{"compound": "Zr3GeO8", "space_group": "I-42m, #121", "system": "phosphorus replacing germanium (P_{Ge}), 1 in 4", "method": "r²SCAN+rVV10", "substitutional energy [eV]": 0.69}
{"compound": "clinopyroxene NaFeGe2O6", "method": "HSE06", "remark": "not the ground state", "calculated bandgap energy [eV]": 3.97}
{"compound": "BaMgAuAg intermetallic", "space_group": "R3m, #160", "system": "(11-20) surface, 4.7 Å film", "method": "r2SCAN", "remark": "doubtful", "work function φ [eV]": 3.11}
{"compound": "TiNbMoAl intermetallic", "space_group": "P4mm, #99", "system": "(110) surface, 6.9 Å film", "method": "HSE06", "work function φ [eV]": 4.63}